First-principles data

According to r²SCAN+D4+SOC, CuSr₂ (space group I4/mcm) has a density of states within about 0.2 eV of the Fermi energy of 0.785 states/eV per atom. According to HSE06, a slab model of the (110) surface of MgPd₂Zr (around 9 angstroms thick, outermost magnesium swapped out for gallium) has a computed Eg of 0.00 eV. At the PET-MAD-S 1.6 (machine-learned potential) level, the AlCuGe (110) surface (space group F4̄3m) (thickness t = 8.1 Å) shows a surface energy σ of 1.01 J/m². At the HSE06 level, AlBBiGa₄N₄Sb (space group Cm) shows a computed Eg of 0.00 eV. At the PBEsol level, Ca₃Ni₂Sn₄ (space group C2/m) shows a formation energy from the elements of -0.56 eV atom⁻¹. At the r²SCAN level, As substituting for S (site 3 of 3) in Gd2S3 (space group Pnma) (1 in 24) shows a total magnetization of the cell of 113 μB and a highest spin moment of any atom of 6.811 μB. According to HSE06, neutral C in an interstitial position (Cᵢ) in MoNb₂W (space group P4/mmm) (32-atom supercell) has a density of states within about 0.4 eV of the Fermi energy of 0.522 states/eV per atom. At the r²SCAN level, scheelite samarium vanadate shows a formation energy from the elements of -3.07 eV atom⁻¹. According to PBEsol, P incorporated on the N sublattice (PN) in HfMoN (space group P3m1) (substituted fraction x = 1/9) has a density of states within about 0.4 eV of the Fermi energy of 0.436 states/eV per atom. According to LDA, a neutral Si vacancy (VSi) (next to 1 Nb, 5 Si and 4 Ti) in HfNbSi₆Ti (space group Cm) (supercell size: 36 atoms, reference: pure elements) (remark: doubtful: it includes the strain energy of another functional's geometry) has a defect formation enthalpy ΔHf of 2.59 eV. At the HSEsol level, Cu₂Ge₂Pr (space group I4/mmm) shows a net spin moment of 0.41 μB/atom. According to SevenNet-l3i5 (machine-learned potential), Li₃Bi (lithium bismuthide) (space group Cmcm) has an average volume per atom of 21.3 Å^3/atom.